Calculated properties

NiMnGe (P63/mmc) by r2SCAN-L -> total magnetic moment per atom 1.0 μ_B/atom